GGA-PBEsol gives Cu$_{3}$AuAg [C2/c, No. 15] (remark: doubtful) an enthalpy of mixing ΔH$_{mix}$ from the Immm end members Au$_{4}$Ag and Cu$_{4}$Ag of -6.684 meV/atom.